Simulation summary

At the PBE level, H$_4$LiNa$_3$ in Pm$\bar{3}$m (remark: doubtful: the cell and its end members may not have kept one structure) shows a formation energy referenced to the Fm$\bar{3}$m phases of NaH and LiH of 43.42 meV atom⁻¹.